With DFT-PBEsol, we obtain for the (100) surface of Al4PAs2Sb [I-42m] (11.5 Å film) an IP of 5.05 eV.
Calculations on the (110) surface plane of orthorhombic MgHN [Ama2, No. 40] (slab thickness = 7.0 Å) with WC yield an IP of 4.57 eV.
With DFT-r2SCAN, we obtain for the (100) surface of In3PAs2 [Imm2] (4.3 Å film) an IP of 5.42 eV.
With AM05, we obtain for the (11-20) surface plane of rhombohedral Pb3Mg2S3Se2 [R-3m, No. 166] (slab thickness = 6.0 Å) an IP of 4.36 eV.
With DFT-PBEsol, we obtain for the (100) surface plane of orthorhombic Cd3S2Te [Imm2, No. 44] (slab thickness = 6.4 Å) an IP of 5.64 eV.
Calculations on the (10-10) surface plane of NiAs-type BaO (slab thickness = 13.0 Å) with DFT-PBEsol yield an IP of 1.89 eV. Measurements on BaO (Fm-3m) find an ionisation energy of 5 eV (photoemission threshold).
Calculations on the (110) surface plane of tetragonal SrHN [I4mm, No. 107] (slab thickness = 10.6 Å) with optB88-vdW yield an IP of 2.33 eV.
With DFT-PBEsol, we obtain for the (110) surface plane of wurtzite-derived Mg2SbN3 (slab thickness = 5.1 Å) an IP of 5.26 eV.
With rVV10, we obtain for a sheet of HfTe5 [Cm] (3 layers) (remark: doubtful) an IP of 4.74 eV.
With MGGAC, we obtain for a sheet of PdGeS3 (remark: doubtful: this method may have relaxed the cell to another structure than the given one) an IP of 6.78 eV.
With r2SCAN+D3(BJ), we obtain for the (001) surface plane of orthorhombic KAs [P212121, No. 19] (slab thickness = 5.8 Å) an IP of 2.04 eV.
With HISS, we obtain for the (010) surface plane of orthorhombic BaSrCdPBi [Cmc21, No. 36] (slab thickness = 17.0 Å) an IP of 2.43 eV.
Calculations on the (11-20) surface plane of hexagonal ZnCaPH [P63mc, No. 186] (slab thickness = 7.9 Å) with r2SCAN+rVV10 yield an IP of 4.31 eV.
Calculations on the (010) surface plane of monoclinic Ga2S3 [Cm, No. 8] (slab thickness = 5.5 Å) with DFT-HSE06 yield an IP of 6.25 eV.
Calculations on a (110)-oriented slab of MgC2 (roughly 14 Å in thickness, outermost C sites occupied by Ge) with DFT (LDA) yield an IP of 5.47 eV.
With DFT-HSE06, we obtain for the (001) surface plane of orthorhombic InSc2N3 [Cmcm, No. 63] (slab thickness = 6.8 Å) an IP of 4.64 eV.
With DFT-HSE06, we obtain for the (100) surface plane of tetragonal Tl2FrCl3 [I4/mmm, No. 139] (slab thickness = 9.4 Å) an IP of 5.93 eV.
Calculations on the (110) surface plane of tetragonal Ba2SeTe [P4/mmm, No. 123] (slab thickness = 6.8 Å) with HISS+SOC yield an IP of 4.86 eV.
Calculations on the (001) surface plane of tetragonal Ti2GeO6 [P42/mnm, No. 136] (slab thickness = 4.4 Å) with LDA+U yield an IP of 5.00 eV.
With HSE12, we obtain for the (001) surface of Rb2Te5 [C2/m] (10.2 Å film) an IP of 3.82 eV.
With DFT (LDA), we obtain for the (11-20) surface plane of rhombohedral CuCs5Sb2 [R-3m, No. 166] (slab thickness = 9.5 Å) an IP of 1.56 eV.
Calculations on the (10-10) surface plane of rhombohedral YKTe2 [R-3m, No. 166] (slab thickness = 5.1 Å) with sX-LDA yield an IP of 4.34 eV.
With HISS, we obtain for the (010) surface plane of orthorhombic-I ZrO2 [Pbca, No. 61] (slab thickness = 5.0 Å) an IP of 8.87 eV.
With DFT-r2SCAN, we obtain for the (110) surface plane of orthorhombic HfInAgS3 [Cmcm, No. 63] (slab thickness = 3.5 Å) an IP of 4.73 eV.